Computed values

Task: estimate the r²SCAN, from the Fermi surface result for TiTaAl$_2$ (I4/mmm, tetragonal).
Answer: mean plasma energy ħω_p 5.04 eV